Calculated properties

Within r2SCAN ΔSCF on r2SCAN+rVV10 geometries, a C atom (in C9H21O3Ti; bonded to H, O and 2 C; one of 3 alike) of the adsorbed product of the step O-H* + Ti(OiPr)4 → O-Ti(OiPr)3* + iPrOH on hydroxyl-terminated monoclinic HfO2 (-111) (terminal OH: 2.3 nm⁻², bridging OH: 2.3 nm⁻², H2O: 2.3 nm⁻²) (at a coverage of 0.76/nm²) (remark: its lab check passed, but had no case like this; the product may have lower forms) is found to have a C 1s core-level binding energy (CLBE, from the surface's pre-adsorption vacuum level, aligned to one measured peak) of 291.05 eV. one Si atom replacing C in the vicinity of the Al2O3/4H-SiC(0001) interface (C-face 4H-SiC (000-1) with Al2O3, interface 2, site 0.5 Å inside the 4H-SiC bonded to 1 O atoms and 3 Si atoms) was studied in DFT-r2SCAN (remark: one site in one model; not converged with the cell's size; the same calculation in HSE06 missed its lab check), where its effective correlation energy U_eff at charge state +1 equals 0.39 eV.